Simulation summary

- RbCoO₂ [No. 33]: r²SCAN+U ρ_calc 4.43 g/cm3, ΔE vs. competing phases 7 meV/atom [experimental value: RbCoO2 (orthorhombic, Pbca): density = 4.46 g/cm³ (powder, directly measured, not X-ray density)]
- Ca₂FeZrO₆ [No. 14]: r²SCAN+U ρ_calc 4.53 g/cm3, total density of states (TDOS) at EF 0.155 per eV per atom
- Ba2Pd4Ag3In3 [Cmmm]: r2SCAN ρ_calc 8.39 g/cm3, E_coh 3.49 eV per atom, total density of states (TDOS) at EF 0.574 per eV per atom
- FeGa₂CrO₆ [No. 7]: r²SCAN+U ρ_calc 5.81 g/cm3
- ordered Ba₀.₅Sr₀.₅SiO₃ [No. 15]: r2SCAN ρ_calc 4.31 g/cm3, E_coh 6.18 eV per atom
- tantalum carbide (TaC) [No. 194]: PBE ρ_calc 13.57 g/cm3, ΔE vs. competing phases 348 meV/atom, E_coh 8.24 eV per atom, total density of states (TDOS) at EF 0.41 per eV per atom [experimental value: TaC (Fm-3m): density = 14.48 g/cm³ (theoretical density); TaC (NaCl type, Fm-3m): cohesive energy = 8.46 eV per atom]
- KCo₂Sn₂ [No. 139]: r2SCAN ρ_calc 5.90 g/cm3, ΔE vs. competing phases 216 meV/atom, E_coh 3.30 eV per atom, total density of states (TDOS) at EF 0.53 per eV per atom
- AuInTe₂ [No. 121]: r²SCAN+rVV10 ρ_calc 7.06 g/cm3, E_coh 3.14 eV per atom
- 1T'-TaTe2 [C2/m]: r2SCAN ρ_calc 8.47 g/cm3, ΔE vs. competing phases 8 meV/atom, E_coh 4.58 eV per atom, total density of states (TDOS) at EF 0.421 per eV per atom [experimental value: density = 9.4 g/cm³]
- tetragonal bismuth cobaltite [No. 99]: r²SCAN+U+rVV10 ρ_calc 8.11 g/cm3, ΔE vs. competing phases 43 meV/atom
- TlAuS₂ [No. 100]: r²SCAN+rVV10 ρ_calc 7.96 g/cm3, E_coh 3.31 eV per atom, total density of states (TDOS) at EF 0.035 per eV per atom
- K3PbSb3 [Cm]: r²SCAN+rVV10 ρ_calc 4.32 g/cm3, ΔE vs. competing phases 22 meV/atom, E_coh 2.51 eV per atom, total density of states (TDOS) at EF 0.03 per eV per atom
- LaPt₂Al₂ [No. 139]: r2SCAN ρ_calc 9.83 g/cm3, ΔE vs. competing phases -38 meV/atom, E_coh 5.70 eV per atom, total density of states (TDOS) at EF 0.62 per eV per atom
- Fr4SnPo2Se [Cm]: r²SCAN+rVV10 ρ_calc 5.89 g/cm3, ΔE vs. competing phases 49 meV/atom
- HfCoNi2 [P63/mmc]: r2SCAN ρ_calc 11.67 g/cm3, ΔE vs. competing phases 65 meV/atom, E_coh 5.45 eV per atom, total density of states (TDOS) at EF 0.37 per eV per atom
- Al₃SiO₆F [No. 160]: r2SCAN ρ_calc 3.22 g/cm3, ΔE vs. competing phases 224 meV/atom, E_coh 6.13 eV per atom
- hexagonal Sc3In [P63/mmc]: PBE ρ_calc 4.45 g/cm3, ΔE vs. competing phases -15 meV/atom, E_coh 3.97 eV per atom, total density of states (TDOS) at EF 1.18 per eV per atom [experimental value: density = 4.38 g/cm³ (hexagonal)]
- TlCuPt2O4 [C2/m]: r²SCAN+rVV10 ρ_calc 11.07 g/cm3, E_coh 4.49 eV per atom
- PmPtBi [No. 216]: r2SCAN ρ_calc 11.59 g/cm3, ΔE vs. competing phases -140 meV/atom, total density of states (TDOS) at EF 0.01 per eV per atom
- EuCuAs [No. 109]: PBE ρ_calc 7.56 g/cm3, ΔE vs. competing phases 25 meV/atom, E_coh 3.65 eV per atom, total density of states (TDOS) at EF 0.80 per eV per atom
- WRhB [No. 63], spin-paired calculation: r2SCAN ρ_calc 14.23 g/cm3, E_coh 6.80 eV per atom, total density of states (TDOS) at EF 0.561 per eV per atom
- LiFeCr₄S₈ [No. 216]: r2SCAN ρ_calc 3.51 g/cm3, ΔE vs. competing phases -19 meV/atom, E_coh 4.18 eV per atom
- CsAg3O2 [P-3m1]: r²SCAN+rVV10 ρ_calc 5.80 g/cm3, ΔE vs. competing phases 92 meV/atom, E_coh 3.11 eV per atom
- iron(III) sulfide (Fe₂S₃) [No. 36]: r²SCAN+rVV10 ρ_calc 3.34 g/cm3, ΔE vs. competing phases 116 meV/atom, E_coh 4.26 eV per atom [experimental value: Fe2S3 (phase not stated): density = 4.3 g/cm³ (given as specific gravity)]